| formula | symmetry | functional | average volume per atom [A^3/atom] |
|---|---|---|---|
| cubic Hg₄Te₃Se | P4̄3m, No. 215 | HSE06 | 34 |